First-principles data

monoclinic aluminum tantalum oxide (AlTaO4) (C2/m)
functional: GGA-PBEsol
theoretical min. direct gap: 4.464 eV